Q: What does HSE06 hybrid DFT give for In2AlP3 [I-4m2, #119]?
A: The theoretical smallest direct gap is 2.12 eV, the ρ_calc is 4.06 g/cc and the decomposition energy (negative if stable) is 16 meV per atom.

Task: estimate the r2SCAN meta-GGA result for NaReO4 [F-43m].
Answer: incompressibility 16 GPa

Task: estimate the r2SCAN meta-GGA result for Ta2Mn3Fe [P63/mmc, #194].
Answer: formation energy per atom -0.1 eV/atom

Task: estimate the GGA-PBE result for TaNiP [P-62m, #189].
Answer: ρ_calc 11.42 g/cc, decomposition energy (negative if stable) 57 meV per atom, E_coh per atom 6.17 eV/atom and electronic density of states at the Fermi level N(EF) 0.48 per eV per atom